DFT results

## aqueous cleavage of the Si-P bond of SiH2(OH)-PH2 (a cluster model of phosphorus-doped silicon) by water, 3 additional explicit water molecules, pure water, associative mechanism
B3LYP-D4/C-PCM results
remark: this method missed its lab check
rise in G at 25 °C evaluated between the same two points as the ωB97M-V barrier: 104.9 kJ/mol

## aqueous reaction in which F⁻ breaks the Ge-Ge bond of the Ge model cluster GeH2(GeH3)-GeH3, extra explicit H2O: 3, etchant: 1 mol/L, pathway: direct, no adduct
B3LYP-D4/C-PCM results
remark: this method missed its lab check; ωB97M-V's barriers for Ge and SiGe are far above those from measured etch rates
rise in G at 25 °C evaluated between the same two points as the ωB97M-V barrier: 166.3 kJ/mol